kesterite-type Cu2CdSnS4; r2SCAN+rVV10; shear modulus: 25 GPa; E-modulus: 68 GPa
weberite-type La3TaO7 (Cmcm); r2SCAN+rVV10; density: 7.10 g cm⁻³; energy relative to competing phases: 9 meV/atom; atomisation energy per atom: 7.41 eV per atom
Al32Sn15Te16Se (P-4); HSEsol; calculated Eg: 0.00 eV
Nb31VGe15B (P1); r²SCAN; B0: 189 GPa
orthorhombic LaGaO3 (Pnma); r²SCAN; E_f: -2.96 eV per atom
Pt3Ga2Si4 (Imm2), (101) surface plane; RPBE (remark: on the Ga2Si side of (101), next to Pt and Si); dissociative adsorption barrier of gas-phase H2 (RPBE): 0.92 eV; RPBE transition-state energy for H2 dissociation: 0.92 eV; dissociative chemisorption energy of H2 with fragments on neighbouring sites at the RPBE level: -0.06 eV
ThTe4 (P4/mcc), (110) surface; r2SCAN+rVV10; ionization energy: 5.22 eV
ZrPt8Si4 (I4/mmm), (112) surface plane; r²SCAN; E_vac − EF: 5.04 eV
ScTi3Sn7SbO16 (P21); HSE06; calculated Eg: 2.11 eV
Lu3MgAs3Te (P4/nmm), (001) surface plane; r2SCAN+rVV10; surface energy γ: 0.27 J/m^2
AcOCl (P4/nmm), oxygen vacancy; the study of a defect in DD-RSH-CAM (with r2SCAN's lattice and size correction); DD-RSH-CAM donor ionisation energy E_CBM − ED of the anion vacancy: 1.79 eV; depth of the deepest CTL from the closest band edge (DD-RSH-CAM functional): 3.06 eV
Pb12O17 (P-1); r²SCAN; elongation of the Wulff shape: 1.02; flatness of the Wulff polyhedron: 1.1; percentage of total facet area from the dominant form in the equilibrium morphology: 30 %; mean specific surface energy of the Wulff polyhedron: 0.46 J/m^2; E_f of a 5 nm nanoparticle: -1.038 eV per atom; sphericity of the equilibrium crystal shape: 0.88